HISS predicts that the (N(O)–Ta(Hf)) defect complex in monoclinic HfO₂ [P2₁/c] (oxygen site having 3 hafnium neighbours, mean distance 2.08 Å, excess of spin-up over spin-down worth 1 μB at charge +3 and 0 μB at charge +2, charge +2 relaxed to a metastable form) (remark: one charge is never the lowest (negative U); the pair isn't bound at some charges; such values missed their lab check) has a spectral width of the emission at T = 0 K (e⁻ capture, initial q = +3) of 0.56 eV.
r2SCAN meta-GGA predicts that TiB₂ [P6/mmm] (AlB₂ prototype, fully relaxed shear in the (101̄0)[1̄21̄0] slip system) (remark: this method missed its lab check) has an ideal shear strength (first maximum of the true stress) of 64.6 GPa and a normalized ideal shear strength τ_max/G of 0.211.
DFT (PBEsol) predicts that non-crystalline Ir₃₅Ta₆₅ (generated by melt quenching) (remark: not fully relaxed; a learned potential made the glass) has an electronic DOS N(ε_F) per atom of 0.76 states/(eV atom).
r²SCAN+rVV10 gives the removal of one surface atom as GaBr3(g) on HBr-covered GaAs(110) (2.2 HBr/nm², initially bare) (surface unit cell of 1.35 nm²) (remark: not checked against measurements; an upper bound) a removal energy of the most easily removed site found, with surface species providing any ligands of 3.41 eV.
DD-PBE0 on HSE06 geometries predicts that the (Al(Ti)–F(O)) defect complex in rutile TiO₂ [P4₂/mnm] (charge -1, spin 1/2, about C1 symmetry, nucleus: Ti with 6 O at 1.98 to 2.04 Å, with the most spin) has a Voronoi atomic spin population ρ of 0.600 electrons.
rev-vdW-DF2 gives the elementary step NiCl₂* → NiCl* + Cl* on NiAl(110) (Al/Ni termination, CH₃CH(CH₂)CH₃ precoverage 3.2 nm⁻²) (0.94 nm² surface supercell) (remark: this method missed its lab check on clean surfaces' barriers) a reverse barrier referenced to the products adsorbed separately of 0.66 eV and a transition-state destabilization relative to the clean surface, both energies referenced to the gas (positive = less stable) of 0.16 eV.
HSE06 at r²SCAN's lattice gives Si on P's site in zinc-blende InP [F-43m] (charge -1, Td symmetry, local vibrational mode: the only one, 3-fold degenerate) a harmonic vibrational frequency (64-site supercell, single k-point) of 369 1/cm.
PBEsol on r²SCAN+rVV10 geometries predicts that an antipolar Pbca Hf₀.₅Zr₀.₅O₂ (001) slab in vacuum (6 cation layers) (indexed on a 10.0 × 5.2 × 5.1 Å cell, Hf and Zr in alternate planes, bare, doped with 1 La for Hf and 1 interstitial H per 53 Å² cell, dopants in the outermost cation layer) (remark: the same calculation in r2SCAN+rVV10 missed its lab check; includes a lasting rearrangement of the host; includes a rearrangement of a face with the dopants in the middle) has a ΔE_seg referenced to the film's central layers (negative if exothermic) of -2.586 eV per La.
r²SCAN on HSE06 geometries predicts that Ge on Al's site next to Ti on Al's site in wurtzite AlN [P63mc] (charge -1, spin 1/2, about Cs symmetry, nucleus: Ti with 4 N at 1.88 to 2.20 Å and 1 Ge at 2.62 Å, part of the defect and with the most spin) (remark: not checked against measurements) has a quadrupole coupling constant eQV_zz/h for titanium-47 of -25.0 MHz.
ωB97M-V/SMD//B3LYP-D4 gives TS2 of aqueous HF₂⁻/NH₄⁺ etching of the Si-N bond in Si(NH₂)₂(OH)-N(SiH₃)₂, a silicon nitride cluster (3 further explicit waters, etchant at 1 mol/L, its parts already together, associative path; at this point: 2 H transfers) a Wiberg bond index (WBI) for the Si-N bond to the departing group of 0.73, an IAO charge on the central Si atom of 1.81 e and a q_IAO(leaving N) of -1.33 e.
r2SCAN meta-GGA predicts that a Ga atom (bonded to 5 O; 2.78 Å from the defect) at interstitial H (charge +1; as a hydroxyl; nearest metals Ga at 2.5 Å, In at 2.7 Å, In at 2.7 Å, Ga at 2.8 Å and In at 3.1 Å) in a-In-Ga-O (cation ratio In:Ga = 1:1) (remark: such values missed their lab check; a learned potential made the glass) has a nuclear quadrupole coupling constant C_Q of ⁷¹Ga of -20.7 MHz and a quadrupolar asymmetry parameter η_Q of 0.60.
DFT (PBEsol) gives the band of the Ru-C stretch of C bonded to O and Ru (one mode per cell) at the reacting site after the step CoCp(CO)2 → Co(C5H5)(CO)* + CO* on bare (0001)-oriented Ru (1.0 nm² supercell) (remark: not checked against measurements; the product may have lower forms) an IR band intensity per simulation cell (electric field along the surface normal) of 1.3 km/mol.